We ran PBE0-D3(BJ)//ωB97X-D3(BJ) on the gas-phase dissociative electron attachment e⁻ + Ti(OMe)3 → Ti(OMe)2 + OCH3⁻ (remark: not checked against measurements) and found that its 0 K thermochemical threshold energy is 3.07 eV.